GeSiO4 in Pmn21, (100) surface, 7.0 Å film by PET-OMAD-S (machine-learned potential) → surface energy 2.42 J/m2
As1 Ga3 P2 in #44, (010) surface, 11.8-Å-thick slab by DFT (PBE) → surface energy 0.74 J/m2
Hf2Zr3N5 in Immm, (010) surface, 4.5 Å film by PET-OMat-S (machine-learned potential) → surface energy 1.21 J/m2
ordered ZnSe0.5Te0.5 in #160, (11-20) surface, 8.3-Å-thick slab by DFT (PBEsol) → surface energy 0.32 J/m2
Ge1 O3 Pt1 in #9, (010) surface, 11.7-Å-thick slab by MACE-MPA-0 (machine-learned potential) → surface energy 1.08 J/m2
Si2 Sr1 in #166, (11-20) surface, 3.9-Å-thick slab by PET-MAD-S 1.6 (machine-learned potential) → surface energy 0.78 J/m2
Ag1 Hf2 in #139, (100) surface, 6.4-Å-thick slab by PET-OMat-S (machine-learned potential) → surface energy 1.75 J/m2
Ca1 Cu1 P1 in #194, (11-20) surface, 6.1-Å-thick slab by rev-vdW-DF2 (remark: doubtful: it includes the strain energy of another functional's geometry) → surface energy 1.31 J/m2
Ga3Sb2P in Imm2, (010) surface, 18.7 Å film by PBE+D3(BJ) → surface energy 0.68 J/m2
Ba2Te3 in I41md, (110) surface, 7.0 Å film by DFT (PBE) → surface energy 0.32 J/m2
Pd1 S1 Se1 in #14, (001) surface, 11.1-Å-thick slab by DFT (PBE) (remark: doubtful: it includes the strain energy of another functional's geometry) → surface energy 0.57 J/m2
wurtzite MgTe, (11-20) surface, 4.6-Å-thick slab by PET-OMAD-S+D3(BJ) (machine-learned potential) → surface energy 0.48 J/m2
Ag2 Au3 In3 Pd4 in #44, (010) surface, 18.9-Å-thick slab by r2SCAN meta-GGA (remark: doubtful: it includes the strain energy of another functional's geometry) → surface energy 1.11 J/m2
δ-HfN, (001) surface, 6.8-Å-thick slab by r2SCAN meta-GGA (remark: doubtful: it includes the strain energy of another functional's geometry) → surface energy 1.67 J/m2
vacancy-ordered double perovskite Rb2TeCl6, (111) surface, 18.3-Å-thick slab by MACE-MPA-0 (machine-learned potential) → surface energy 0.06 J/m2
marcasite-type NiSb2, (100) surface, 5.2-Å-thick slab by PET-OMat-S (machine-learned potential) → surface energy 1.04 J/m2